Calculated properties

Within r2SCAN meta-GGA, RbScGeBr6 in P312, #149 (remark: doubtful: two programs disagree under PBEsol) is found to have a mh* (harmonic average over directions) of 6.218 m₀.
Within r2SCAN-L, Mg4Co3PtSb4 in P-43m, #215 is found to have an average DOS within approximately ±0.4 eV of the Fermi level of 0.779 states/eV per atom and an alloy formation enthalpy from the F-43m parent compounds MgCoSb and MgPtSb of -3.835 meV atom⁻¹.
Within r2SCAN+D3(BJ), AuSeCl in P-1, #2 (in the unit cell of AuSCl) is found to have a calculated Eg (direct) of 0.840 eV.
Within r2SCAN50+SOC, Cd3Zn2STe4 in R3m is found to have a calculated Eg (direct) of 3.157 eV.
Cu3AlS4 in I-42m was studied in HSE06 hybrid DFT, where its volume equals 18 Å^3/atom.
SrBe2PAs in I4mm, #107 was studied in rSCAN, where its calculated Eg (direct) equals 1.039 eV.
LaNiAl2 in Cmcm, #63 was studied in PET-OMat-S (machine-learned potential), where its formation enthalpy equals -0.6 eV per atom.
Within MACE-MPA-0 (machine-learned potential), TiNbZn4 in F-43m, #216 is found to have an aggregate compressional wave velocity VP of 5.550 km/s, a polycrystalline transverse sound velocity of 3.035 km/s and an elastic Debye temperature θD of 406.3 K.